Task: estimate the r2SCAN+rVV10 result for N in an interstitial position in rhombohedral Bi$_3$SbTe$_6$ [R-3m, #166] (an ordered alloy).
Answer: Bader charge on N for defect charge state q = -1 -1.37 e